Task: estimate the r2SCAN meta-GGA result for an O atom (bonded to 1 In and 2 Ga; 3.88 Å from the defect) at interstitial H (charge -1; as a hydroxyl; nearest metals In at 2.6 Å, In at 2.7 Å, In at 2.9 Å, Ga at 3.1 Å and In at 3.3 Å) in amorphous InGaZnO$_4$ with a low mass density of 5.53 g cm⁻³ (remark: such values missed their lab check; a learned potential made the glass; metals trap two of the electrons, and in HSE06 such forms are almost never as stable as charge +1).
Answer: oxygen-17 quadrupolar coupling C_Q 5.06 MHz and asymmetry parameter of the nuclear quadrupole interaction 0.82